tetragonal Ce$_4$PaS$_{10}$ (I4/m, no. 87)
functional: DFT (r2SCAN)
calculated band gap including spin-orbit coupling: 0.00 eV